First-principles data

Al6N5As [R3] / HSE06+BSE / refractive index at 589 nm with excitons 2.441
CsYbBr3 [Pm-3m] / HSE06+BSE / refractive index at 589 nm with excitons 1.943
hexagonal Y2O3 [P-3m1], -1% uniaxial strain along [11-20] / HSE06+BSE / refractive index at 589 nm with excitons 2.164; vs expt.: unstrained Y2O3 (cubic, Ia-3): refractive index = 1.859 (ceramic, at 4000 nm)
zinc-blende BeS [F-43m], +1.5% biaxial strain in the (111) plane, other dimensions held / HSE06+BSE / refractive index at 589 nm with excitons 2.504